HSE06 ΔSCF on r²SCAN geometries predicts that an In atom (with a share of the trapped electrons; neighbours O at 2.14, 2.18 and 2.28 Å; nearest metal Zn at 2.88 Å; 1.65 Å from the defect) at an O vacancy (charge 0; the missing O was bonded to 1 In and 3 Zn; nearest metals In at 1.7 Å, Zn at 2.0 Å, Zn at 2.3 Å, Zn at 2.5 Å and Zn at 3.4 Å) in amorphous In-Ga-Zn-O (In:Ga:Zn = 3:1:2) (remark: not checked against measurements; a learned potential made the glass; it may ionize in a larger cell) has an EB(In 3d) − ⟨EB(In 3d, defect-free film)⟩ of -0.71 eV.

DFT-r2SCAN gives missing O atom with 2 H atoms added, near the boundary of amorphous HfO2 on amorphous In3GaZn2O8 (2.9 Å into the amorphous In3GaZn2O8 from interface 1) (remark: one site in one model; the passivant doesn't stay bonded at the defect; this method missed its lab check) an O-H bond distance, charge state +4 of 0.994 Å, a harmonic O-H stretching-mode wavenumber (q = +4) of 3190 cm⁻¹, an anharmonic ν(O-H), q = +4 of 2838 cm⁻¹, a harmonic O-D stretching-mode wavenumber in the +4 charge state of 2322 cm⁻¹ and an anharmonic fundamental O–²H stretch wavenumber, charge state +4 of 2140 cm⁻¹.

transition-state theory on rev-vdW-DF2//r²SCAN+rVV10 (no better than guessing on published processes) predicts that the initial uptake of (benzene)(1,3-cyclohexadiene)ruthenium after the inhibitor aniline (100 Pa; a full layer wherever it stays) on bare Ru(0001) versus methylated amorphous SiO2 (a model of SiOCH), with 2.8 Si-CH3 and 1.4 OH per nm² (precursor at 10 Pa) (remark: this method missed its lab check on sticking probabilities; first steps on ideal surfaces, not a film's selectivity; one patch of a glass that a learned potential made; the limits are for a further step that takes 1 s or no time; the slab may have a lower form; this approach missed its lab check on selectivity; uptake on Ru(0001) is rough; uptake on SiOCH is rough) has a lower bound on log10 of the ratio of uptake rates, Ru(0001) to SiOCH, at 150 °C of 5.8, a lower bound on log10 of the ratio of uptake rates, Ru(0001) to SiOCH, at 250 °C of 4.9, a lower bound on log10 of the ratio of uptake rates, Ru(0001) to SiOCH, at 350 °C of 4.3, an upper limit of log10 of the uptake rate on Ru(0001) over that on SiOCH at 150 °C of 9.1, an upper limit of log10 of the uptake rate on Ru(0001) over that on SiOCH at 250 °C of 10.1 and an upper limit of log10 of the uptake rate on Ru(0001) over that on SiOCH at 350 °C of 10.8.

LAK on r²SCAN geometries predicts that a Ga atom (bonded to 4 O at 1.81 to 1.87 Å) in amorphous In-Ga-Zn-O (In:Ga:Zn = 2:1:1) (defect-free, quenched sample 3) (remark: such values missed their lab check; a learned potential made the glass) has a ⁷¹Ga quadrupole coupling constant (C_Q) of 12.2 MHz.